Simulation summary

RhScSi$_{3}$ [#65] / TM / density of states within about 0.4 eV of the Fermi level: 0.448 states/eV per atom